{"compound": "K–Cu pair (neutral atoms, isolated)", "system": "head-on approach along the lowest potential curve found, at the stated c.m. energy", "method": "scalar-relativistic CCSD(T)", "remark": "not checked against measurements", "distance of closest approach at 1 eV [Å]": 1.875, "distance of closest approach at 3 eV [Å]": 1.698, "distance of closest approach at 10 eV [Å]": 1.442, "distance of closest approach at 30 eV [Å]": 1.199, "distance of closest approach at 100 eV [Å]": 0.926, "distance of closest approach at 300 eV [Å]": 0.704}
{"compound": "Mg–Hf pair (neutral atoms, isolated)", "system": "head-on approach along the lowest potential curve found, at the stated c.m. energy", "method": "scalar-relativistic PBE0", "remark": "not checked against measurements", "distance of closest approach at 300 eV [Å]": 0.755, "distance of closest approach at 1000 eV [Å]": 0.536, "distance of closest approach at 3000 eV [Å]": 0.3693}